Simulation summary

Crystal & Symmetry & System & Theory & Remark & Strain averaged over the two transverse directions [%] \\
\hline
zircon ScVO4 & - & -3.6% uniaxial strain along [001] & HSE06 & - & 1.171 \\
Ce2HfO6 & #164 & -1% uniaxial strain along [0001] & r2SCAN & - & 0.358 \\
rhombohedral graphite (C) & - & -1.2% uniaxial strain along [1-100] & rev-vdW-DF2 & doubtful: the cells may differ in a second way, such as a distortion that only some of them made, so their differences needn't come from the stated change & 0.123 \\
Rh4NiCu & #156 & -2.4% uniaxial strain along [0001] & PBEsol & - & 0.735 \\
CsSn2Br5 & #140 & +3% uniaxial strain along [110] & r2SCAN & - & -0.653 \\
UIr3B2 & P6/mmm & +1% uniaxial strain along [0001] & PBEsol & - & -0.339 \\
alpha-TiAu & - & +0.8% uniaxial strain along [001] & r2SCAN & - & -0.314 \\
W2TiS2Se4 & P3m1 & -2.4% uniaxial strain along [11-20] & r2SCAN+D3(BJ) & - & 0.426 \\
K5AgO2Se & #123 & +2% uniaxial strain along [001] & HSE06 & - & -0.587 \\
SnGe3Se2Te2 & #160 & -1.5% uniaxial strain along [1-100] & r2SCAN+rVV10 & - & 0.582 \\
Ru3RhCo6 & #156 & +4.5% uniaxial strain along [1-100] & PBEsol & - & -1.228 \\
CsOsF6 & #166 & +1% uniaxial strain along [1-100] & HSE06 & - & -0.242 \\
WNiP & #189 & -1.2% uniaxial strain along [0001] & r2SCAN & - & 0.405 \\
BaBi2Al2O7 & #155 & -1% uniaxial strain along [0001] & HSE06 & - & 0.171 \\
Bi4SSeTe4 & #160 & -1% uniaxial strain along [11-20] & r2SCAN+rVV10 & - & 0.341 \\
V5S4 & I4/m & +1% uniaxial strain along [001] & r2SCAN & - & -0.196 \\